Computed values

Al3 N4 Y1 in Cm, bromine-on-nitrogen substitution, chemically ordered alloy, 2a site, 4 Al neighbors, mean bond length 2.02 Å; HSE06; nearest-neighbour Br–Al distance, charge state +2: 2.50 Å; magnitude of the Br displacement from its lattice site for defect charge +2: 0.10 Å; nearest-neighbour Br–Al distance, charge state 0: 2.63 Å; magnitude of the Br displacement from its lattice site for defect charge 0: 0.09 Å